Computed values

[HSEsol] YNb2Al4 [I4/mmm]: density of states N(E) averaged over approximately E_F ± 0.2 eV = 0.345 states/eV per atom, Voigt–Reuss–Hill shear modulus = 90.57 GPa, E_Hill = 219.4 GPa, elastic modulus C11 = 225.0 GPa, elastic modulus C12 = 95.11 GPa, elastic modulus C13 = 62.62 GPa
[DFT-LDA] Hf2Ir2Co2SnAl [P-4m2]: density of states N(E) averaged over approximately E_F ± 0.2 eV = 0.759 states/eV per atom, spin polarization near the Fermi level = -18.46 %, largest atomic spin magnetic moment = 0.888 Bohr magnetons
[HSE06 hybrid DFT] Rh5Ni [P-3m1]: density of states N(E) averaged over approximately E_F ± 0.2 eV = 0.700 states/eV per atom, spin polarization near the Fermi level = 10.12 %, largest atomic spin magnetic moment = 1.323 Bohr magnetons
[DFT (PBEsol)] Au8Ag [I4/mmm]: density of states N(E) averaged over approximately E_F ± 0.2 eV = 0.270 states/eV per atom
[DFT-LDA] ordered Hf0.2Ti0.8C [R-3m]: density of states N(E) averaged over approximately E_F ± 0.2 eV = 0.154 states/eV per atom
[DFT-LDA] TiNb3W3Al [R3], +1.5% uniaxial strain along [11-20]: density of states N(E) averaged over approximately E_F ± 0.2 eV = 0.666 states/eV per atom
[HSE06 hybrid DFT] ZrTa6Nb2 [P-3m1]: density of states N(E) averaged over approximately E_F ± 0.2 eV = 1.073 states/eV per atom
[HSE06 hybrid DFT] PbZn4S3Te2 [I4/mmm], on the lattice of PbCd4S3Te2: density of states N(E) averaged over approximately E_F ± 0.2 eV = 0.103 states/eV per atom